Calculated properties

Formula	Symmetry	System	Method	Remark	Result
La2BiN	P4/nmm, No. 129	structure optimized with r2SCAN	PBEsol	without dispersion, so weakly bound layers or chains may lie too far apart; it has a gap, or nearly one, in some functional, so may be no metal	resistivity–mean free path product for transport along a, constant-λ approximation 151 ×10⁻¹⁶ Ω m²; (ρ₀λ)_c, constant mean free path 132 ×10⁻¹⁶ Ω m²; resistivity-mean free path product ρλ in the constant-λ approximation (from the orientationally averaged conductivity) 144 ×10⁻¹⁶ Ω m²
C40 vanadium disilicide	-	-	RPBE	not checked against measurements	resistivity–mean free path product for transport along a, constant-λ approximation 17.8 ×10⁻¹⁶ Ω m²; (ρ₀λ)_c, constant mean free path 16.4 ×10⁻¹⁶ Ω m²; ρλ averaged over directions at constant λ 17.3 ×10⁻¹⁶ Ω m²
δ′-Al3Li	Pm-3m, No. 221	-	PBEsol	not checked against measurements	ρ₀λ product (constant mean free path approximation) 7.97 ×10⁻¹⁶ Ω m²
NaHg	Cmcm, No. 63	r2SCAN-relaxed structure, c < a < b	LAK	-	resistivity–mean free path product for transport along a, constant-λ approximation 15.9 ×10⁻¹⁶ Ω m²; product of bulk resistivity and electron mean free path for current along b, with constant mean free path 33.0 ×10⁻¹⁶ Ω m²; (ρ₀λ)_c, constant mean free path 13.7 ×10⁻¹⁶ Ω m²; resistivity-mean free path product ρλ in the constant-λ approximation (from the orientationally averaged conductivity) 18.1 ×10⁻¹⁶ Ω m²
rock-salt mercuric telluride	-	structure optimized with r2SCAN	PBEsol	without dispersion, so weakly bound layers or chains may lie too far apart; the lattice has imaginary phonons at 295 K in one or more functionals	ρ₀λ product (constant mean free path approximation) 10.9 ×10⁻¹⁶ Ω m²
SrZn2	Imma, No. 74	r2SCAN-relaxed structure, a < c < b	HSE06	-	resistivity–mean free path product for transport along a, constant-λ approximation 19.1 ×10⁻¹⁶ Ω m²; product of bulk resistivity and electron mean free path for current along b, with constant mean free path 19.1 ×10⁻¹⁶ Ω m²; (ρ₀λ)_c, constant mean free path 18.9 ×10⁻¹⁶ Ω m²; resistivity-mean free path product ρλ in the constant-λ approximation (from the orientationally averaged conductivity) 19.1 ×10⁻¹⁶ Ω m²
Au3In	Pmmn	r2SCAN structure, axes a < c < b	r2SCAN	-	resistivity–mean free path product for transport along a, constant-λ approximation 8.38 ×10⁻¹⁶ Ω m²; product of bulk resistivity and electron mean free path for current along b, with constant mean free path 9.36 ×10⁻¹⁶ Ω m²; (ρ₀λ)_c, constant mean free path 10.8 ×10⁻¹⁶ Ω m²; resistivity-mean free path product ρλ in the constant-λ approximation (from the orientationally averaged conductivity) 9.41 ×10⁻¹⁶ Ω m²
NbRh	P2/m	r2SCAN structure, axes b < a < c	r²SCAN+SOC	the lattice has imaginary phonons at 295 K in one or more functionals	resistivity-mean free path product ρλ in the constant-λ approximation (from the orientationally averaged conductivity) 7.89 ×10⁻¹⁶ Ω m²
ditungsten nitride	I4_1/amd, No. 141	structure optimized with r2SCAN	PBEsol	the lattice has imaginary phonons at 295 K in one or more functionals	resistivity–mean free path product for transport along a, constant-λ approximation 7.89 ×10⁻¹⁶ Ω m²; (ρ₀λ)_c, constant mean free path 10.3 ×10⁻¹⁶ Ω m²; resistivity-mean free path product ρλ in the constant-λ approximation (from the orientationally averaged conductivity) 8.55 ×10⁻¹⁶ Ω m²
LiTi3S6	P-3m1	r2SCAN structure	LAK	without dispersion, so weakly bound layers or chains may lie too far apart	resistivity–mean free path product for transport along a, constant-λ approximation 20.8 ×10⁻¹⁶ Ω m²; (ρ₀λ)_c, constant mean free path 1120 ×10⁻¹⁶ Ω m²; resistivity-mean free path product ρλ in the constant-λ approximation (from the orientationally averaged conductivity) 30.9 ×10⁻¹⁶ Ω m²
SrMg	Pm-3m, No. 221	structure optimized with r2SCAN	r2SCAN	-	ρ₀λ product (constant mean free path approximation) 14.3 ×10⁻¹⁶ Ω m²
TiPdGe	Pnma, No. 62	r²SCAN meta-GGA geometry, axes labelled c, a, b from longest to shortest	PBEsol	-	resistivity–mean free path product for transport along a, constant-λ approximation 142 ×10⁻¹⁶ Ω m²; product of bulk resistivity and electron mean free path for current along b, with constant mean free path 106 ×10⁻¹⁶ Ω m²; (ρ₀λ)_c, constant mean free path 135 ×10⁻¹⁶ Ω m²; resistivity-mean free path product ρλ in the constant-λ approximation (from the orientationally averaged conductivity) 126 ×10⁻¹⁶ Ω m²
Ca2Cu6P5	I4/mmm, No. 139	structure optimized with r2SCAN	r2SCAN	-	resistivity–mean free path product for transport along a, constant-λ approximation 26.1 ×10⁻¹⁶ Ω m²; (ρ₀λ)_c, constant mean free path 49.5 ×10⁻¹⁶ Ω m²; resistivity-mean free path product ρλ in the constant-λ approximation (from the orientationally averaged conductivity) 31.0 ×10⁻¹⁶ Ω m²
epsilon-cobalt monosilicide	-	structure optimized with r2SCAN	r2SCAN	-	ρ₀λ product (constant mean free path approximation) 114 ×10⁻¹⁶ Ω m²
YRhB4	Pbam, No. 55	r2SCAN-relaxed structure, c < a < b	PBEsol	-	resistivity–mean free path product for transport along a, constant-λ approximation 22.2 ×10⁻¹⁶ Ω m²; product of bulk resistivity and electron mean free path for current along b, with constant mean free path 19.0 ×10⁻¹⁶ Ω m²; (ρ₀λ)_c, constant mean free path 32.3 ×10⁻¹⁶ Ω m²; resistivity-mean free path product ρλ in the constant-λ approximation (from the orientationally averaged conductivity) 23.3 ×10⁻¹⁶ Ω m²
MnP-type molybdenum monoarsenide	Pnma, No. 62	r²SCAN meta-GGA geometry, axes labelled c, a, b from longest to shortest	PBEsol	-	resistivity–mean free path product for transport along a, constant-λ approximation 14.5 ×10⁻¹⁶ Ω m²; product of bulk resistivity and electron mean free path for current along b, with constant mean free path 16.8 ×10⁻¹⁶ Ω m²; (ρ₀λ)_c, constant mean free path 26.1 ×10⁻¹⁶ Ω m²; resistivity-mean free path product ρλ in the constant-λ approximation (from the orientationally averaged conductivity) 18.0 ×10⁻¹⁶ Ω m²